r2SCAN gives a neutral Se-site vacancy (V_{Se}) in ordered Cd0.5Zn0.5Se (space group P-4m2) (in the selenium-rich limit) a formation energy of 2.96 eV.

r2SCAN+U gives a neutral O-site vacancy (V_{O}) in CoNa2GeO4 (space group Pc) (in the oxygen-rich limit) a formation energy of 4.24 eV.

r2SCAN+rVV10 predicts that a neutral Te-site vacancy (V_{Te}) in ZrAg3Te4 (space group P-43m) (in the tellurium-rich limit) has a formation energy of 1.96 eV.

r2SCAN predicts that a neutral In-site vacancy (V_{In}) in In3Rh4Sc (space group Im-3m) (in the indium-rich limit) has a formation energy of 2.18 eV.

r2SCAN predicts that a neutral O-site vacancy (v_{O}) in calcium ferrite-type V2NaO4 (in the oxygen-rich limit) has a formation energy of 4.70 eV.

r2SCAN+rVV10 predicts that a neutral Te vacancy in La3GaTe2 (space group Fddd) (Te-rich) has a formation energy of 4.62 eV.

r2SCAN predicts that a neutral N-site vacancy (V_{N}) in wurtzite-derived Mg2PN3 (in the nitrogen-rich limit) has a formation energy of 4.44 eV.

r2SCAN gives a neutral Sn-site vacancy (V_{Sn}) in ilmenite SnMgO3 (in the tin-rich limit) a formation energy of 10.38 eV.